Formula  Symmetry  Theory  Remark  Result
orthorhombic KAs8O12(AsF6)  Pmmm, No. 47  HSE06  without LO-TO splitting  maximum zone-center phonon frequency (no LO-TO splitting) 846 cm^-1
orthorhombic ordered MgAs0.5P0.5  P2_12_12_1, No. 19  r2SCAN  -  mean atomic volume 21.3 Å3/atom